- ordered Zr0.75Ti0.25C in Pm-3m: WC (remark: doubtful: it includes the strain energy of another functional's geometry) energy of mixing from ZrC and TiC in the Fm-3m structure 69.17 meV/atom